crystal & space group & method & remark & theoretical band gap on the k-point mesh, which may exceed the true gap (0 if below 0.1 eV) [eV] \\
\hline
Ag2VO3 & P2_1/c & PBE+U & - & 0.65 \\
Eu3Ga2Al3 & P6_3/mmc & PBE+U & - & 0.00 \\
Ag14Co2O9 & P-3 & PBE+U & - & 0.00 \\
RbBaVO3 & Cmce & PBE+U & - & 1.65 \\
Tb3MnB7 & Cmcm & PBE & 4f levels left out & 0.00 \\
GdYFe2O6 & Pmc2_1 & PBE+U & - & 2.89 \\
Tb5Ni2Sb & I4/mcm & PBE & 4f levels left out & 0.00 \\
C2/c FeSiO3 clinopyroxene & - & r2SCAN & - & 0.86 \\
Rb2Gd2Ti3O10 & I4/mmm & PBE+U & - & 1.82 \\
EuNi3C & Imma & PBE+U & - & 0.00 \\